DFT results

compound, system, theory, d(Si–O) [Å], length of the shortest silicon–carbon bond [Å], longest Si–C bond length [Å], z coordinate relative to the highest non-hydrogen atom of the slab without adsorbate [Å]
"Ru(0001)-p(2×2)-O (θ = 1/4, hcp sites)", "Si atom (bonded to O and 3 C) of intact adsorbed SiMe3(OH), adsorbed at an areal density of 0.99/nm²", r2SCAN+rVV10, 1.70, 1.85, 1.86, 2.5